Simulation summary

Mg₅CdS₂Se₄ [P1]
functional: DFT-PBEsol
lowest optical phonon at the zone centre (negative if imaginary): 49.00 cm⁻¹

SrGa2S2Se2 [Cccm]
functional: DFT-PBEsol
lowest optical phonon at the zone centre (negative if imaginary): 51.23 cm⁻¹
mean electronic relative permittivity: 6.113
long-wavelength refractive index (mean over directions): 2.472

RuAlO4 [P21/c]
functional: DFT-PBEsol
lowest optical phonon at the zone centre (negative if imaginary): 157.4 cm⁻¹

Mg₄IrCu [I422], external pressure of 10 GPa
functional: DFT (r2SCAN)
lowest optical phonon at the zone centre (negative if imaginary): 124.0 cm⁻¹

Be₂Hg₂ZnS₅ [I4̄m2], uniaxially strained by -3.6% along [110]
functional: DFT-PBEsol
lowest optical phonon at the zone centre (negative if imaginary): 21.46 cm⁻¹

Hf₂PtNi [Amm2]
functional: SevenNet-0 (machine-learned potential)
lowest optical phonon at the zone centre (negative if imaginary): 66.47 cm⁻¹

InAl₃P₄ [Amm2], external pressure of 3 GPa
functional: DFT-PBEsol
lowest optical phonon at the zone centre (negative if imaginary): 60.39 cm⁻¹
mean lattice thermal conductivity at 300 K: 27.82 W/(m K)
mean lattice thermal conductivity at 300 K with a single isotope of each element: 27.87 W/(m K)

ZrNbMoP₃ [R3], lattice fixed to that of TaNbMoP₃
functional: DFT-PBEsol
lowest optical phonon at the zone centre (negative if imaginary): 190.8 cm⁻¹

SrMgZn₂ [Amm2]
functional: MACE-MPA-0 (machine-learned potential)
lowest optical phonon at the zone centre (negative if imaginary): 69.26 cm⁻¹

HfAuZn [P-6m2]
functional: DFT-PBEsol
lowest optical phonon at the zone centre (negative if imaginary): 82.28 cm⁻¹
resistivity from phonons at 300 K (in the basal plane): 41.77 μΩ cm
resistivity from phonons at 300 K (along c): 13.70 μΩ cm
electron-phonon coupling constant λ: 0.589
electrons' mean free path at 300 K: 4.662 nm

chalcopyrite CuInS2 [I-42d], +3% biaxial strain in the (001) plane, other dimensions held
functional: PET-MAD-S 1.6 (machine-learned potential)
lowest optical phonon at the zone centre (negative if imaginary): 66.86 cm⁻¹

Li₂TlAsI₆ [R3̄], [0001] axis strained by +2%, remaining dimensions unchanged
functional: DFT-PBEsol
lowest optical phonon at the zone centre (negative if imaginary): 31.20 cm⁻¹
mean electronic relative permittivity: 5.983
long-wavelength refractive index (mean over directions): 2.446

Ba₂SrCaS₄ [P2/m], [100] axis strained by +2.25%, remaining dimensions unchanged
functional: hybrid DFT (HSE06)
lowest optical phonon at the zone centre (negative if imaginary): 66.92 cm⁻¹

rutile VO₂
functional: HSE12s
lowest optical phonon at the zone centre (negative if imaginary): -123.8 cm⁻¹

SrCaAuSb [F4̄3m]
functional: hybrid DFT (HSE06)
lowest optical phonon at the zone centre (negative if imaginary): 47.00 cm⁻¹

Li4RaSb2 [R-3m], +1% biaxial strain in the (0001) plane
functional: DFT-PBEsol
lowest optical phonon at the zone centre (negative if imaginary): 58.59 cm⁻¹

brownmillerite Sr2In2O5 [Ima2], +1.2% biaxial strain in the (100) plane
functional: DFT (r2SCAN)
lowest optical phonon at the zone centre (negative if imaginary): 80.44 cm⁻¹
mean electronic relative permittivity: 3.873
long-wavelength refractive index (mean over directions): 1.968

VTiSiC₃ [P3m1], external pressure of 6 GPa
functional: DFT-PBEsol
lowest optical phonon at the zone centre (negative if imaginary): 90.39 cm⁻¹

LiMgP [R-3m]
functional: PBEsol+D3(BJ)
lowest optical phonon at the zone centre (negative if imaginary): 142.0 cm⁻¹

HfO₂ [P4₂/nmc], (100) biaxial strain, ε = -1.2%
functional: DFT-PBEsol
remark: doubtful: two programs disagree under PBEsol
lowest optical phonon at the zone centre (negative if imaginary): 60.03 cm⁻¹

Fe₅Al₂ [R3̄m]
functional: EAM (force field)
lowest optical phonon at the zone centre (negative if imaginary): 155.9 cm⁻¹

Ni₂Cu₂Sn [I4mm]
functional: hybrid DFT (HSE06)
lowest optical phonon at the zone centre (negative if imaginary): 107.1 cm⁻¹

Al7As2Sb5 [R3m], +2% uniaxial strain along [11-20]
functional: PET-OMAD-S (machine-learned potential)
lowest optical phonon at the zone centre (negative if imaginary): 31.02 cm⁻¹

NbCu₅ [F4̄3m], external pressure of 6 GPa
functional: DFT (r2SCAN)
lowest optical phonon at the zone centre (negative if imaginary): 90.59 cm⁻¹

NiSnP [F4̄3m]
functional: SOGGA11
lowest optical phonon at the zone centre (negative if imaginary): 144.0 cm⁻¹

Ga₂AsSb [P3m1], uniaxially strained by +2.4% along [112̄0]
functional: MACE-MPA-0 (machine-learned potential)
lowest optical phonon at the zone centre (negative if imaginary): 38.67 cm⁻¹

Rb₂HgSiSe₄ [I4̄2m]
functional: DFT (r2SCAN)
lowest optical phonon at the zone centre (negative if imaginary): 33.34 cm⁻¹

Zn₂PN₃ [Cmc2₁], (010) biaxial strain, ε = -2%
functional: DFT (r2SCAN)
lowest optical phonon at the zone centre (negative if imaginary): 130.5 cm⁻¹
mean electronic relative permittivity: 4.991
long-wavelength refractive index (mean over directions): 2.234

Sr₄YSc₇O₁₆ [Pm]
functional: DFT (r2SCAN)
lowest optical phonon at the zone centre (negative if imaginary): 88.92 cm⁻¹
mean electronic relative permittivity: 4.146
long-wavelength refractive index (mean over directions): 2.036

Nb₂AlC MAX phase
functional: PET-OMat-S (machine-learned potential)
lowest optical phonon at the zone centre (negative if imaginary): 77.11 cm⁻¹

AcLaTl₂Se₂S₂ [P2/m]
functional: DFT-PBEsol
lowest optical phonon at the zone centre (negative if imaginary): 18.64 cm⁻¹
mean electronic relative permittivity: 7.473
long-wavelength refractive index (mean over directions): 2.734

InGa3N3As [Cm]
functional: DFT (r2SCAN)
lowest optical phonon at the zone centre (negative if imaginary): 74.94 cm⁻¹